Calculated properties

PbGe5 (P3m1) by OFR2 (remark: doubtful: it includes the strain energy of another functional's geometry) → heat of formation 0.14 eV per atom